Calculated properties

crystal & space group & method & remark & result \\
\hline
WTi3Si2Ge2 & Pm & PBEsol & doubtful: the average over energy may be far from the value at the Fermi level itself, and can even change the other way & density of states within about 0.2 eV of the Fermi energy 0.527 states/eV per atom \\
TaW2CN2 & Amm2 & PBEsol & - & formation energy -0.56 eV atom⁻¹ \\